DFT results

Q: What does r2SCAN give for the 10 non-hydroxyl O atoms (those within 4 Å of the defect) at interstitial H (charge +1; as a hydroxyl; nearest metals Ga at 2.4 Å, In at 2.7 Å, Zn at 2.9 Å, In at 2.9 Å and Zn at 3.2 Å) in amorphous InGaZnO4 of low density (4.75 g/cm³) (remark: not checked against measurements; a learned potential made the glass; without the cell's charged background, about 0.2 eV higher per unit of positive charge)?
A: The initial-state contribution to the mean oxygen 1s binding-energy shift from the same atoms in the absence of the defect is 0.27 eV.